DFT-PBEsol run on Cu₃NaO₂ in P2, monoclinic finished: lowest q = 0 optical phonon frequency ν_opt (minus sign if imaginary) = 35.54 cm⁻¹